Computed values

| Formula | System | Functional | Remark | Result |
|---|---|---|---|---|
| cyclo[CH$_{2}$CH$_{2}$CH$_{2}$CH$_{2}$CH$_{2}$CH$_{2}$CH$_{2}$CH$_{2}$]* + * → cyclo[CH$_{2}$CH$_{2}$CH$_{2}$CH$_{2}$CH$_{2}$CH$_{2}$CH$_{2}$CH]* + H* over Rh(100) | - | harmonic transition-state theory on RPBE//rev-vdW-DF2 | - | log10(k$_{rev}$/s⁻¹) at 300 °C, per site at unit coverages 8.6; log10 of the reaction probability per incident gas molecule at 300 °C -12.7 |
| reaction Al(CH3)3* → Al(CH3)2* + CH3* on Al-terminated RuAl(100) precovered with 1.9 dmbd per nm² | 1.61 nm² cell, dmbd: 2,3-dimethylbutadiene | harmonic transition-state theory on RPBE//rev-vdW-DF2 | the program warned about an electronic state | log10(k$_{rev}$/s⁻¹) at 300 °C, per site at unit coverages 3.4 |